Calculated properties

Within r2SCAN+rVV10, orthorhombic HfO2 (Pca21, No. 29) with 6.25% of its cations replaced by Y, one (001) cation plane being filled before the adjacent one is started, and 1.56% of its O sites left vacant to balance the charge (σ = 0, Hf30Y2O63 supercell) is found to have an average dynamical charge of Y, Born (transverse) of 3.91 e, an average dynamical charge of Hf, Born (transverse) of 5.18 e and an average dynamical charge of O, Born (transverse) of -2.59 e. P21/c HfO2 with 6.25% of the cations replaced by Y and 6.25% by Nb (-2% biaxial strain relative to the polar phase's (001) plane, lowest-energy orientation for this phase, one Hf28Y2Nb2O64 SQS cell) was studied in r2SCAN+rVV10, where its average dynamical charge of Y, Born (transverse) equals 3.98 e, its average dynamical charge of Hf, Born (transverse) equals 5.17 e, its average dynamical charge of Nb, Born (transverse) equals 6.19 e and its average dynamical charge of O, Born (transverse) equals -2.58 e. P21/c HfO2 with 9.38% of the cations replaced by Y and 9.38% by P (unstressed, disorder represented by a single Hf26Y3P3O64 quasirandom cell) was studied in r2SCAN+rVV10, where its average dynamical charge of Y, Born (transverse) equals 3.92 e, its average dynamical charge of Hf, Born (transverse) equals 5.09 e, its average dynamical charge of P, Born (transverse) equals 4.05 e and its average dynamical charge of O, Born (transverse) equals -2.44 e. Within r2SCAN+rVV10, yttrium-doped ZrO2, monoclinic P21/c polymorph, 6.25% cation-site substitution, 1.56% of O sites vacant as compensation (+2% biaxial strain relative to the polar phase's (001) plane, lowest-energy orientation for this phase, one Zr30Y2O63 SQS cell) is found to have an average dynamical charge of Y, Born (transverse) of 3.93 e, an average dynamical charge of Zr, Born (transverse) of 5.26 e and an average dynamical charge of O, Born (transverse) of -2.63 e.